First-principles data

With DFT-HSE06, we obtain for Bi2Ta3V3S12 in Amm2 (remark: the magnetic order is undecided) a total magnetic moment per atom of 0.00 μB/atom.

Calculations on B2 Mo1 Ta1 in Amm2, orthorhombic with DFT-r2SCAN yield a total magnetic moment per atom of 0.00 μB/atom.

With r2SCAN+rVV10, we obtain for H4 O1 Rh1 Sr3 in P4/mmm, tetragonal a total magnetic moment per atom of 0.00 μB/atom.

Calculations on MgSn3Sb4 in Pm-3m with DFT-r2SCAN yield a total magnetic moment per atom of 0.00 μB/atom.